Computed values

At the r2SCAN+D3(BJ) level, TiSnTaS₆ (No. 146) ((0001) in-plane biaxial strain of -0.8%) shows a volume of 20.9 Å³ per atom.
At the DFT-r2SCAN level, MnAl (No. 221) (uniaxial strain ∥ [111]: -0.75%) (remark: doubtful) shows an energy relative to the unstrained cell of 0.295 meV/atom and a uniaxial stress, positive in tension of -2.197 GPa.
According to PET-OMat-S (machine-learned potential), CoNi₅ (No. 65) has a volume of 10.8 Å³ per atom.
According to DFT (LDA), C₁₈H₁₆Cl₂N₄Pd (No. 2) (pressurized to 1 GPa) (remark: doubtful) has a hole mass (harmonic mean over directions) of 5.989 m_e.
At the PBE+U level, Li₆Mn₅SbO₁₂ (No. 12) shows a volume of 10.9 Å³ per atom.
At the DFT-r2SCAN level, SrPdS₂O (No. 63) shows a density of 4.864 g/cm³, a mean distance to the nearest neighbour of 2.241 Å, a lattice constant a of 5.151 Å, a lattice constant b of 12.04 Å, a lattice constant c of 6.036 Å and a mean distance from the Pd site to its 2 nearest neighbours of 2.012 Å.
At the DD-r2SCANH level, C₅FeO₅ (No. 15) (pressurized to 4.5 GPa) shows a theoretical band gap of 6.19 eV.
According to DFT-r2SCAN, Ag2ZnSiSSe3 (Cm) (remark: doubtful) has a hole mass (harmonic mean over directions) of 0.575 m_e.
At the WC level, PbHg₂SeTe₂ (No. 139) shows a density of states within about 0.2 eV of the Fermi level of 0.432 states/eV per atom.
At the PET-OMat-S (machine-learned potential) level, LiB₃S₅ (No. 1) shows a shear modulus (Hill average) of 16.81 GPa, a Young's modulus (Hill average) of 41.43 GPa, a Poisson's ratio (Hill average) of 0.232, a longitudinal speed of sound in a polycrystal of 4.951 km/s, a transverse speed of sound in a polycrystal of 2.924 km/s and an elastic Debye temperature of 363.1 K.
At the DFT-r2SCAN level, MoCu3S4 (P-43m) shows a lattice constant a of 5.452 Å, a density of 4.251 g/cm³ and a mean distance to the nearest neighbour of 2.302 Å.
According to DFT-r2SCAN, SrSnO3 (P63mc) (at 15 GPa) has a lattice constant a of 5.401 Å, a lattice constant c of 5.270 Å, a density of 6.344 g/cm³, a mean distance to the nearest neighbour of 2.145 Å and a mean distance from the Sn site to its 6 nearest neighbours of 2.041 Å. Measurements on SrSnO3 (perovskite, Pnma) at ambient pressure find a density of 6.434 g/cm³ (from unit-cell volume).
According to DFT-r2SCAN, V₄IrNi₃ (No. 166) (pressurized to 4.5 GPa) (remark: doubtful) has a density of states within about 0.2 eV of the Fermi level of 0.817 states/eV per atom, a spin polarisation near the Fermi level of -24.08 % and a largest spin moment on one atom of 1.319 μB.
At the SevenNet-l3i5 (machine-learned potential) level, MgAg₅P (No. 123) shows a shear modulus (Hill average) of 18.86 GPa, a Young's modulus (Hill average) of 52.42 GPa, an elastic constant C11 of 104.1 GPa, an elastic constant C12 of 61.55 GPa, an elastic constant C13 of 69.49 GPa and an elastic constant C33 of 103.3 GPa.
According to DFT-r2SCAN, CaYSe₂ (No. 123) has a volume of 24.7 Å³ per atom.
According to DFT-r2SCAN, TiNi₂Si₆ (No. 71) ((010) in-plane biaxial strain of +1%) has a lattice constant a of 3.684 Å, a lattice constant b of 6.445 Å, a lattice constant c of 10.75 Å, a density of 4.342 g/cm³, a mean distance to the nearest neighbour of 2.382 Å and a shortest distance from Si to its first shell of neighbours of 2.329 Å.
At the DFT-HSE06 level, Be₃HgTe₄ (No. 215) shows a density of 6.051 g/cm³, a mean distance to the nearest neighbour of 2.516 Å, a lattice constant a of 5.873 Å and a mean distance from the Te site to its 4 nearest neighbours of 2.548 Å.
At the N12 level, RuPd₄CoSi₃ (No. 38) shows a formation energy of -0.68 eV per atom.
According to DFT-r2SCAN, BaCaScNbO₆ (No. 146) (fixed BaSrScNbO₆ cell) has an electron effective mass of 1.20 electron masses.
At the DFT-r2SCAN level, Nb₄N₅ (No. 87) shows a density of states within about 0.2 eV of the Fermi level of 0.200 states/eV per atom.
According to DFT-r2SCAN, Ag₃NbS₂Se₂ (No. 35) has a formation energy of -0.54 eV per atom.
At the r2SCAN+rVV10 level, Ni₅Pd (No. 123) (FM state) shows a theoretical band gap of 0.00 eV.
According to DFT-PBEsol, Mo₅Cr₃ (No. 65) has a volume of 13.9 Å³ per atom.
At the TASK level, HfSn₂SSe₅ (No. 156) (uniaxial strain ∥ [1-100]: -0.75%) shows an electron effective mass of 0.44 electron masses.